compound & case & theory & remark & result \\
\hline
amorphous InGaZnO$_{4}$ (a-InGaZnO$_{4}$) & Ga atom (bonded to 5 O; 3.48 Å from the defect) at an O vacancy holding one H (charge +1; as H on metal; the missing O was bonded to 1 In, 2 Ga and 1 Zn; nearest metals Ga at 1.9 Å, Zn at 2.1 Å, In at 2.3 Å, Ga at 2.5 Å and Ga at 2.9 Å) & DFT (r2SCAN) & such values missed their lab check; a learned potential made the glass & gallium-71 quadrupolar coupling C_Q -13.3 MHz; quadrupolar asymmetry 0.73 \\
amorphous Ga$_{2}$O$_{3}$ (a-Ga$_{2}$O$_{3}$) & Ga atom (bonded to 4 O at 1.82 to 1.91 Å), defect-free quenched configuration #1 & LAK on r2SCAN geometries & such values missed their lab check; a learned potential made the glass & gallium-71 quadrupolar coupling C_Q 14.4 MHz \\